Calculated properties

According to r2SCAN+rVV10, C₁₀H₆O₄ (P2₁/c) has an electron m* at 6° relative to the a axis of 1.3 m_0 and a m_e* (6° from c*) of 5.2 m_0.